DFT results

Calculations on a Zr(C) center in 4H-SiC (4H polytype, C k site, charge state +1, 1 unpaired electron, Zr relaxed off-site, free-carrier scattering neglected, defect concentration 1×10²⁰ cm⁻³) with PBEsol (partly with r²SCAN force constants) + T-matrix and Boltzmann transport (remark: the same calculation in r2SCAN missed its lab check on dopants that give free carriers; the defect's scattering is probably a little low; leaves out scattering by the defect's spin or reorientation; from a small supercell, whose images affect the defect strongly) yield a 300 K lattice thermal conductivity k_⊥c of 124 W m-1 K-1 and a c-axis lattice thermal conductivity κ_L at 300 K of 119 W m-1 K-1.